[r2SCAN+rVV10 shifted to the HSE06 gap] monoclinic Cd₅AgCl₁₂ in C2/m, No. 12: calculated onset above band gap = 0.02 eV, onset of direct absorption at 10 per μm = 3.28 eV, direct absorption at 589 nm = 0.20 per μm, efficiency of an ideal solar cell 0.5 μm thick by direct absorption = 18.1 %
[r2SCAN+rVV10 shifted to the HSE06 gap] K2Fe2SeS3 in P1: calculated onset above band gap = 0.20 eV, onset of direct absorption at 10 per μm = 2.82 eV, direct absorption at 589 nm = 0.00 per μm, efficiency of an ideal solar cell 0.5 μm thick by direct absorption = 11.6 %
[r2SCAN shifted to the HSE06 gap + spin-orbit coupling] K4ZnBi2 in C2221: calculated onset above band gap = 0.54 eV, onset of direct absorption at 10 per μm = 1.71 eV, direct absorption at 589 nm = 21 per μm, efficiency of an ideal solar cell 0.5 μm thick by direct absorption = 13.7 %
[r2SCAN+U shifted to the HSE06 gap] monoclinic VCrSrO₅ in C2/c, No. 15: calculated onset above band gap = 0.40 eV, onset of direct absorption at 10 per μm = 4.15 eV, direct absorption at 589 nm = 0.00 per μm, efficiency of an ideal solar cell 0.5 μm thick by direct absorption = 9.9 %
[r2SCAN shifted to the HSE06 gap] monoclinic Al₄InCuSe₈ in C2, No. 5: calculated onset above band gap = 0.55 eV, onset of direct absorption at 10 per μm = 3.60 eV, direct absorption at 589 nm = 0.48 per μm, efficiency of an ideal solar cell 0.5 μm thick by direct absorption = 15.1 %
[r2SCAN+rVV10 shifted to the HSE06 gap] Na2HoPuTe4 in P2/m (remark: 4f levels left out): calculated onset above band gap = 0.07 eV, onset of direct absorption at 10 per μm = 2.60 eV, direct absorption at 589 nm = 4.1 per μm, efficiency of an ideal solar cell 0.5 μm thick by direct absorption = 24.1 %
[r2SCAN+rVV10 shifted to the HSE06 gap] monoclinic CeSrRb₂S₄ in P2/m, No. 10: calculated onset above band gap = 0.44 eV, onset of direct absorption at 10 per μm = 2.91 eV, direct absorption at 589 nm = 0.00 per μm, efficiency of an ideal solar cell 0.5 μm thick by direct absorption = 10.7 %
[r2SCAN+U shifted to the HSE06 gap] triclinic rubidium hexafluorotungstate(V) in P1̄, No. 2: calculated onset above band gap = 3.96 eV, onset of direct absorption at 10 per μm = 6.25 eV, direct absorption at 589 nm = 0.021 per μm, efficiency of an ideal solar cell 0.5 μm thick by direct absorption = 0.9 %
[r2SCAN shifted to the HSE06 gap] tetragonal MgAgTlF₆ in P4₂nm, No. 102: calculated onset above band gap = 0.42 eV, onset of direct absorption at 10 per μm = 3.46 eV, direct absorption at 589 nm = 0.00 per μm, efficiency of an ideal solar cell 0.5 μm thick by direct absorption = 9.0 %
[r2SCAN+rVV10 shifted to the HSE06 gap] tetragonal SrBaTe₂ in P4/mmm, No. 123: calculated onset above band gap = 0.38 eV, onset of direct absorption at 10 per μm = 3.06 eV, direct absorption at 589 nm = 0.00 per μm, efficiency of an ideal solar cell 0.5 μm thick by direct absorption = 8.5 %
[r2SCAN shifted to the HSE06 gap] trigonal SrSbTeO₆ in P3̄1c, No. 163: calculated onset above band gap = 0.33 eV, onset of direct absorption at 10 per μm = 1.27 eV, direct absorption at 589 nm = 0.00 per μm, efficiency of an ideal solar cell 0.5 μm thick by direct absorption = 11.1 %
[r2SCAN+rVV10 shifted to the HSE06 gap] Dy2GeI2 in P-3m1 (remark: 4f levels left out): calculated onset above band gap = 0.45 eV, onset of direct absorption at 10 per μm = 0.94 eV, direct absorption at 589 nm = 32 per μm, efficiency of an ideal solar cell 0.5 μm thick by direct absorption = 8.7 %